DFT results

Compound  Space group  Functional  Result
Sc6SnBi2Te3  C2/m  r2SCAN+rVV10  plasma frequency ω_p 3.50 eV; √⟨v_F²⟩ 5.70 ×10⁵ m/s; ρ_0 × λ 23.7 ×10⁻¹⁶ Ω m²; plasma frequency along the direction where it is lowest 3.40 eV; plasma frequency along the direction where it is highest 3.60 eV; ρλ along the most favorable axis 23.3 ×10⁻¹⁶ Ω m²
Lu4Ir7Ge6  Im-3m  DFT-r2SCAN  minimum Ir–Ge interatomic distance 2.57 angstrom; minimum Lu–Ir interatomic distance 2.92 angstrom
orthorhombic Sc6IrPt5  #65  DFT-r2SCAN  mean interband ε″ (800–2500 nm) 11
tetragonal Cs2CuI2Br4  #139  r2SCAN+rVV10  ab-plane hole mass 0.75 mₑ